{"formula": "β-Si3N4", "case": "vacancy–vacancy defect pair (Vac_N–Vac_Si), N site, CN = 3 (Si), d_avg = 1.73 Å, M = 2 μB (q = +1), 1 μB (q = 0)", "xc": "hybrid DFT (HSE06)", "remark": "such energies were too low in their lab check", "vertical emission energy if radiative (electron capture at charge +1) [eV]": 3.94, "vertical photoionization energy (electron release from charge 0) [eV]": 5.51, "vertical emission energy if radiative (hole capture at charge 0) [eV]": 0.26, "vertical photoionization energy (hole release from charge +1) [eV]": 1.82}